Calculated properties

* YSc3In2N6 [P-3m1], neutral N vacancy (next to 3 In and 3 Sc), 36-atom cell, from the pure elements: r2SCAN formation enthalpy 2.63 eV
* A15 V3Pd [Pm-3n], Zn substituting for V, 16.7% Zn: WC density of states N(E) averaged over approximately E<sub>F</sub> ± 0.4 eV 1.092 states/eV per atom
* CsI<sub>2</sub>Br [#62]: HISS+SOC calculated minimum vertical band gap 3.179 eV
* ZrTi2C3 [I4/mmm]: PET-OMat-S (machine-learned potential) cell volume per atom 11.3 Å³/atom
* MgBa<sub>2</sub>P<sub>2</sub> [#72], neutral Li<sub>i</sub>, 30-atom supercell: PBEsol calculated width of the largest electronic gap close to E<sub>F</sub> 0.769 eV, calculated E<sub>LUMO</sub> − E<sub>HOMO</sub> 0.000 eV
* CuIr<sub>3</sub>Hf<sub>4</sub> [#139], Ag<sub>Ir</sub> (8-fold site), on 1 of 12 sublattice sites: r2SCAN substitution energy 2.50 eV
* paratellurite (TeO2), Au substituting for Te, 1 in 8: optPBE-vdW calculated width of the largest electronic gap close to E<sub>F</sub> 1.313 eV, calculated E<sub>LUMO</sub> − E<sub>HOMO</sub> 0.000 eV; vs experimental value: undoped TeO2 (α, P41212): optical gap 3.75 eV
* Hg<sub>4</sub>AuAg<sub>3</sub>S<sub>4</sub> [#2]: evGW0@r²SCAN calculated band gap 1.59 eV
* In<sub>3</sub>Pt<sub>2</sub>Y<sub>2</sub> [#12], neutral V<sub>Pt</sub>, 28-atom supercell: r2SCAN density of states N(E) averaged over approximately E<sub>F</sub> ± 0.4 eV 0.585 states/eV per atom
* (10-10) Hf<sub>2</sub>As surface [#189], thickness t = 12.5 Å: PBEsol surface energy 1.61 J m-2
* Ti<sub>4</sub>La<sub>3</sub>O<sub>12</sub> [#38]: SOGGA density of states N(E) averaged over approximately E<sub>F</sub> ± 0.4 eV 0.243 states/eV per atom
* monoclinic NaAlPO4F [C2/c], O_i^×, supercell of 48 atoms: r²SCAN+rVV10 calculated width of the largest electronic gap close to E<sub>F</sub> 6.148 eV, calculated E<sub>LUMO</sub> − E<sub>HOMO</sub> 6.148 eV
* (0 0 1) ε-InAu<sub>3</sub> surface, thickness t = 20.5 Å: PBEsol calculated band gap 0.00 eV
* TaYN<sub>2</sub> [#166], O<sub>N</sub>, on 1 of 14 sublattice sites: optB88-vdW (remark: doubtful: it includes the strain energy of another functional's geometry) substitution energy -1.41 eV
* ZnAuCsSe<sub>2</sub> [#12], neutral V<sub>Cs</sub>, 30-atom supercell: B1WC calculated width of the largest electronic gap close to E<sub>F</sub> 2.714 eV, calculated E<sub>LUMO</sub> − E<sub>HOMO</sub> 0.000 eV
* (1 1 0) Ni<sub>2</sub>Nb surface [#63], thickness t = 7.7 Å: HSE06 (remark: doubtful: it includes the strain energy of another functional's geometry) surface energy 2.31 J m-2
* BaAlSiF [P4/nmm], (100) surface, 12.6 Å film: HSE12+SOC (remark: doubtful: it includes the strain energy of another functional's geometry) surface energy 0.70 J m-2
* (10-10) Mo<sub>2</sub>HfN<sub>3</sub> surface [#182], thickness t = 13.0 Å: PBEsol density of states N(E) averaged over approximately E<sub>F</sub> ± 0.2 eV 0.375 states/eV per atom
* ZnMg<sub>7</sub>O<sub>8</sub> [#166], In<sub>Mg</sub> (site 2 of 4), dopant: In, 14.3%: HSE06 calculated E<sub>LUMO</sub> − E<sub>HOMO</sub> 0.000 eV
* InFeHf<sub>2</sub> [#123]: LDA (remark: doubtful) average Fermi velocity 2.192 10⁵ m/s
* Zr<sub>3</sub>HfCN<sub>3</sub> [#99]: PBEsol (remark: without LO-TO splitting) highest optical phonon frequency at Γ 567 cm⁻¹
* Mo<sub>4</sub>W<sub>3</sub>Nb<sub>4</sub>, slab cut parallel to the (110) plane, roughly 9 angstroms thick, using the ordered phase's crystallographic axes: HSE06 workfunction 4.25 eV
* SrS<sub>3</sub>, slab cut parallel to the (100) plane, around 13 angstroms thick, outermost sulfur swapped out for tellurium: BEEF-vdW calculated band gap 1.11 eV
* MoV<sub>6</sub> [#12]: PBEsol density of states N(E) averaged over approximately E<sub>F</sub> ± 0.2 eV 1.469 states/eV per atom, G<sub>VRH</sub> 45.21 GPa, Hill-averaged Young's modulus 126.5 GPa, VRH Poisson's ratio 0.399, polycrystalline longitudinal sound velocity 6.112 km/s, transverse acoustic velocity v<sub>T</sub> in polycrystalline form 2.509 km/s